Formula & Space group & System & Functional & Remark & Result \\
\hline
Au$_6$Sn$_2$Bi$_3$Sb & No. 38 & - & r2SCAN meta-GGA & - & heat of formation 0.0 eV atom⁻¹ \\
Fe6BSi2 & P31m & neutral Fe vacancy (13-fold site), 27-atom cell, from the pure elements & N12 & doubtful: it includes the strain energy of another functional's geometry & formation enthalpy 2.0 eV \\
ZrTiSn(001) surface & No. 129 & film 7.7 angstroms in thickness & HSE06 hybrid DFT & - & calculated energy band gap 0.0 eV \\
K$_3$ZrTa$_2$O$_9$ & No. 164 & neutral V$_{\mathrm{Ta}}$ center, 30-site supercell, all Δμ = 0 relative to the elemental phases & optB86b-vdW & doubtful: it includes the strain energy of another functional's geometry & formation enthalpy 19.1 eV \\
Sr$_2$Pt$_2$Sn(010) surface & No. 15 & film 8.9 angstroms in thickness & r2SCAN+SOC & doubtful: it includes the strain energy of another functional's geometry & surface energy γ 1.0 J m⁻² \\
CdZnSeTe & No. 31 & In$_{\mathrm{Zn}}$ center, 1 out of 8 & HSE06 hybrid DFT & - & calculated widest gap in the density of states around E$_F$ 0.932 eV; calculated occupied-unoccupied gap 0.000 eV \\
MoRu$_2$(0001) surface & No. 194 & film 19.6 angstroms in thickness & r2SCAN meta-GGA & - & D(E) averaged from about 0.2 eV below to about 0.2 eV above E$_F$ 0.998 states/eV per atom \\
LaGa$_2$Al$_4$(100) surface & No. 65 & film 6.3 angstroms in thickness & r2SCAN+SOC & - & surface energy γ 0.9 J m⁻² \\